With r2SCAN meta-GGA, we obtain for Cu3NbO4 (space group P63) a magnetic moment per atom of 0.00 μB/atom.
With r2SCAN meta-GGA, we obtain for Sc4B3Bi (space group P3) a ρ of 5.23 g/cm^3, an energy above the lowest-energy combination of other phases of 94 meV per atom, a cohesive energy of the solid of 5.28 eV per atom and a D(E_F) of 0.49 per eV per atom.
With r2SCAN meta-GGA, we obtain for tetragonal CaCl2 a ρ of 2.16 g/cm^3, an energy above the lowest-energy combination of other phases of -251 meV per atom and a cohesive energy of the solid of 4.30 eV per atom. Measurements on CaCl2 (Pnnm) find a cohesive energy of 4.23 eV per atom. Measurements on CaCl2 (hydrophilite, Pnnm) find a density of 2.15 g/cm³.
With r²SCAN+rVV10, we obtain for Cu4(SO4)Te (space group P213) a formation enthalpy of -0.66 eV per atom.
Calculations on NiGe6 (space group P-3m1) (treated as non-magnetic) with r2SCAN meta-GGA yield an average volume per atom of 20.4 Å^3/atom.
With r2SCAN meta-GGA, we obtain for K4CaAl2H12 (space group R-3m) an average volume per atom of 13.5 Å^3/atom.
With r²SCAN+rVV10, we obtain for ScIn3S6 (space group Pmm2) a formation enthalpy of -1.12 eV per atom.
Calculations on Zr2TiN4 (space group C2/m) with r2SCAN meta-GGA yield a calculated bandgap of 0.00 eV.
With HSE06 hybrid DFT, we obtain for CaMgFe4O8 (space group P-31m) a maximum local moment m_max of 3.66 Bohr magnetons, a net magnetization of 0.00 T and a magnetic energy difference ΔE = E_other − E_FM (lowest-energy other order) of -329 meV per magnetic atom.
With r²SCAN+U, we obtain for MgNi2GeO5 (space group C2/m) a formation enthalpy of -1.93 eV per atom.
With r²SCAN+rVV10, we obtain for Sc2Au3P4 (space group P21/c) an average volume per atom of 19.9 Å^3/atom.
Calculations on MoFe3Au3ZnSn (space group P4/nmm) with r2SCAN meta-GGA (remark: the magnetic order is undecided) yield a maximum local moment m_max of 2.83 Bohr magnetons, a net magnetization of 0.00 T, a Fermi-level spin polarization magnitude of 0.00 % and a magnetic energy difference ΔE = E_other − E_FM (lowest-energy other order) of -2 meV per magnetic atom.